Computed values

## Chevrel-phase SnMo6S8
DFT (PBEsol) results
clean-limit London penetration depth: 146 nm
superconducting coherence length in the clean limit: 14 nm
relative spread of the superconducting gap Δk across the Fermi surface: 14 %